First-principles data

formula & method & remark & result \\
\hline
gas-phase abstraction W((CH3)3CN)2(N(CH3)2)2 + H → W((CH3)3CN)2(CH3NCH2)(N(CH3)2) + H2 & ωB97M-V//ωB97X-D3(BJ) & this method missed its lab check on activation energies & enthalpy barrier at 298 K with respect to the free reactants on the doublet potential energy surface 13.0 kJ/mol \\
the gas-phase ligand exchange SiF4 + SiCl(CH3)3 → SiClF3 + SiF(CH3)3 & ωB97M-V//ωB97X-D3(BJ) & not checked against measurements & H(TS) − H(separated reactants) at 298 K on the singlet (S = 0) surface 147.1 kJ/mol \\